Computed values

| Compound | Case | Theory | Remark | Result |
|---|---|---|---|---|
| dissociation of adsorbed SiBrCl into SiBr* and Cl* on Si-terminated Mo$_5$Si$_3$(110) | - | r2SCAN+rVV10//rev-vdW-DF2 | not checked against measurements | reaction energy with each species adsorbed separately -0.38 eV |
| conversion of adsorbed CH$_3$OH to adsorbed CH$_3$O plus adsorbed hydrogen on Ru(10-15) covered beforehand by 1.2 DMBD per nm² | 1.69 nm² cell, dmbd: 2,3-dimethylbutadiene | rev-vdW-DF2 | not checked against measurements | reaction energy with each species adsorbed separately -0.96 eV |
| reaction cyclo[C(CH3)CH2CH2CHCH]* → MeCpH* + H* on Si-terminated ZrSi2(021) (axes c < a < b) | MeCpH: 1-methylcyclopentadiene | r2SCAN+rVV10//rev-vdW-DF2 | not checked against measurements | reaction energy with each species adsorbed separately -0.23 eV |
| a-SiO$_2$ (4.1 OH/nm²) | reaction O-H* + O-SnMe(NMe2)2* → (O)2SnMe(NMe2)* + HNMe2 (later ligand exchange; following O-H* + SnMe(NMe2)3 → O-SnMe(NMe2)2* + HNMe2; the grafted Sn is bonded to one O of the surface), 1.45 nm² cell | HSE06-D3(BJ)//r2SCAN+rVV10 | not checked against measurements; one patch of a glass that a learned potential made | ΔE$_{rxn}$ (to separated products) 0.63 eV; reaction energy to separated products at the most favourable site found 0.49 eV; surface reaction energy before desorption of the gaseous product -0.32 eV; desorption energy of the gaseous byproduct 0.95 eV |